formula	case	functional	remark	activation barrier from the adsorbed reactant [eV]
reaction Ni(Me-amd)2* → Ni(Me-amd)* + Me-amd* on Al/Ni-terminated NiAl(110) precovered with 7.3 CH3 per nm²	1.64 nm² cell, Me-amd: N,N'-dimethylacetamidinate	r2SCAN+rVV10//rev-vdW-DF2	the same calculation in rev-vdW-DF2 missed its lab check on clean surfaces' barriers; the surface itself rearranges; a bond is so stretched that an adsorbate may be little more than its pieces; the layer rearranges into a higher form than its reference, and a lower one may exist	0.16